Computed values

Q: What does r2SCAN give for orthorhombic Ge [Cmcm]?
A: The density is 6.257 g cm⁻³, the mean NN distance is 2.741 Å, the a is 2.955 Å, the b is 7.153 Å, the c is 3.648 Å and the average Ge-site bond length (8 nearest neighbors) is 2.825 Å.
In the lab, Ge (fcc, Fd-3m) shows a density of 5.32 g/cm³ (293 K).

Task: estimate the LDA result for tetragonal Al₃Co₂ [I4/mmm].
Answer: electronic density of states near the Fermi level (within about 0.2 eV) 0.665 states/eV per atom, spin polarization near E_F -7.83 % and largest on-site spin moment 0.305 μB

Task: estimate the PBEsol result for cubic AlCs₂F₆Na [Fm-3m] (biaxially strained by -2% in the (001) plane) (remark: without LO-TO splitting).
Answer: highest phonon wavenumber at q = 0 (without LO–TO splitting) 529 cm^-1

Q: What does OFR2 give for tetragonal RuTi₄W [P4/mmm]?
A: The electronic density of states near the Fermi level (within about 0.2 eV) is 1.505 states/eV per atom.